First-principles data

With LAK, we obtain for Ti3Ge3S2O2 (space group C2) (remark: doubtful: it includes the strain energy of another functional's geometry) a formation energy from the elements of -1.0 eV per atom.
Calculations on Al4Cu3LiO8 (space group C2) (under biaxial strain of -1.5% in the (010) plane) with PBE0 yield a calculated smallest direct gap of 3.911 eV.
Calculations on Sn2InAu9 (space group P2) (under biaxial strain of +1.2% in the (001) plane) with DFT (r2SCAN) (remark: doubtful) yield a total energy per atom referenced to zero strain of 1.876 meV atom⁻¹.
Calculations on hexagonal close-packed aluminium with SCAN (remark: without LO-TO splitting) yield a highest-frequency Γ mode without LO–TO splitting of 313 1/cm.